First-principles data

molecular O$_{2}$ at an interstitial site in a-InGaZnO$_{4}$ with a reduced density of 5.24 g/cm³, E$_{F}$ = E$_{CBM}$, with respect to O$_{2}$(g), site bordering a void, geometry at charge 0: spin-triplet O$_{2}$, both O atoms without metal bonds by DD-PBE0 (remark: a learned potential made the glass; not checked against measurements, and a related check on crystals missed; without dispersion; one site in one model) -> formation energy (charge 0) 0.16 eV, formation energy (charge -1) -0.73 eV, formation energy (charge -2) -1.53 eV
N$_{2}$ interstitial in amorphous In-Zn oxide with a cation ratio of In:Zn = 1:5, site adjoining a void, optimized at q = 0 to molecular N$_{2}$, one N with no M–N bond, the other with a 2.57 Å bond to In, ε$_{F}$ at the CBM, chemical potential from N$_{2}$ gas by HSE06 (remark: a learned potential made the glass; not checked against measurements; without dispersion; one site in one model) -> formation energy (charge 0) 1.36 eV
Ni(cyclo[CCHCHCHCH])(CH2CHCH2) adsorbed on Si-terminated NiSi2(111) by RPBE//rev-vdW-DF2 (remark: the same calculation in rev-vdW-DF2 missed its lab check) -> formation energy (against Ni(s), CH4(g) and H2(g)) 10.13 eV
Al(CH$_{3}$) adsorbate on the NiAl(110) slab with mixed Al–Ni termination and a pre-existing adlayer of 6.4 CH units per nm², 0.94 nm² surface supercell by rev-vdW-DF2 (remark: this method missed its lab check on clean surfaces; the layer has a lower arrangement that the search missed) -> formation energy (against Al(s), CH4(g) and H2(g)) -0.53 eV, change in adsorption energy from the clean surface (positive if weaker) -0.22 eV
c-CCHCH$_{2}$CH$_{2}$CHCH/Co(0001) by rev-vdW-DF2 (remark: this method missed its lab check) -> formation energy (against CH4(g) and H2(g)) 5.53 eV
RuO adsorbed on O-precovered (20.5 nm⁻²) Al-terminated RuAl(100), 1.07 nm² surface supercell by RPBE//rev-vdW-DF2 (remark: the same calculation in rev-vdW-DF2 missed its lab check on clean surfaces; the surface itself rearranges; the layer rearranges into a higher form than its reference, and a lower one may exist; the layer has a lower arrangement that the search missed; may include a further rebuilding of the surface) -> formation energy (against Ru(s), H2O(g) and H2(g)) 1.96 eV, change in adsorption energy from the clean surface (positive if weaker) 1.11 eV
Ti(CH$_{3}$)/TiSi(210) (Si termination, lattice parameters b < c < a) by optB88-vdW//rev-vdW-DF2 (remark: the same calculation in rev-vdW-DF2 missed its lab check) -> formation energy (against Ti(s), CH4(g) and H2(g)) 0.81 eV
Al(CH$_{3}$CH(CH$_{2}$)CH$_{3}$)2* on Al/Sc-terminated Al$_{3}$Sc(111) by RPBE//rev-vdW-DF2 (remark: the same calculation in rev-vdW-DF2 missed its lab check) -> formation energy (against Al(s), CH4(g) and H2(g)) 6.13 eV
interstitial Cl in amorphous In-Ga oxide (In:Ga = 1:5), at a site where it rests at charge -1 as a chloride ion, with Cl bonded to In at 2.55 Å, Ga at 2.65 Å, Fermi level at the conduction band minimum, against ½Cl2 by HSE06 (relaxed in HSE06) (remark: a learned potential made the glass; not checked against measurements; one site in one model) -> formation energy (charge -1) -0.47 eV
interstitial hydrogen close to the interface of a-HfO$_{2}$ on 1L MoS$_{2}$, 0.3 Å into the monolayer MoS2 from interface 1, bonded to 1 O at charge +1, bonded to 1 Hf at charge -1, Fermi level at the VBM of monolayer MoS2, against H2 molecules by HSE06+D3(BJ) (remark: one site in one model; its depth differs with its charge; not checked against measurements) -> formation energy (charge -1) 2.82 eV
CH$_{2}$N/HfSi(210) (Si termination, lattice parameters b < c < a) by r²SCAN+rVV10//rev-vdW-DF2 (remark: the same calculation in rev-vdW-DF2 missed its lab check) -> formation energy (against CH4(g), NH3(g) and H2(g)) 0.75 eV
cyclo[CH(SiH)CHCHCHCH] adsorbed on Ni/Si-terminated NiSi(111) by r²SCAN+rVV10//rev-vdW-DF2 (remark: the same calculation in rev-vdW-DF2 missed its lab check) -> formation energy (against SiH4(g), CH4(g) and H2(g)) 4.69 eV
Al(CH$_{3}$)F on Al-terminated Al$_{3}$Ta(110) by r²SCAN+rVV10//rev-vdW-DF2 (remark: the same calculation in rev-vdW-DF2 missed its lab check) -> formation energy (against Al(s), CH4(g), HF(g) and H2(g)) -1.83 eV
N vacancy near the interface of Si$_{3}$N$_{4}$ on the polar faces of Al$_{0.25}$Ga$_{0.75}$N, 1.4 Å from the N-face Al$_{0.25}$Ga$_{0.75}$N (000$\bar{1}$) interface (interface 2) into the amorphous Si$_{3}$N$_{4}$, bonded to 3 Si, E$_{F}$ at the Al$_{0.25}$Ga$_{0.75}$N VBM, N$_{2}$-molecule reservoir by r2SCAN (remark: one site in one model; not converged with the cell's size; not checked against measurements) -> formation energy (charge -1) 5.26 eV
CH3C adsorbed on Mo(321) by r²SCAN+rVV10//rev-vdW-DF2 (remark: the same calculation in rev-vdW-DF2 missed its lab check) -> formation energy (against CH4(g) and H2(g)) 0.97 eV
Rh(CH3C(O)CHC(CH2)O)(C2H4)2 adsorbed on Rh(111) precovered with 23.5 B per nm², 1.57 nm² surface supercell by RPBE//rev-vdW-DF2 (remark: the same calculation in rev-vdW-DF2 missed its lab check on clean surfaces; the surface itself rearranges; the layer rearranges into a lower form than its reference; the search may have missed a lower arrangement of the layer) -> formation energy (against Rh(s), CH4(g), H2O(g) and H2(g)) 10.48 eV